Simulation summary

Calculations on hexagonal Ho3CuSiS7 [P63, no. 173] with DFT (r2SCAN) yield an electron effective mass mn* (density of states) of 1.2 m₀, a conduction-band effective DOS at room temperature of 3.4e+19 cm⁻³, a splitting between the lowest and second-lowest conduction bands of 0.54 eV, a hole effective mass of 1.4 m₀, a hole DOS effective mass of 2.3 m₀ and a VB effective density of states at room temperature of 8.6e+19 cm⁻³.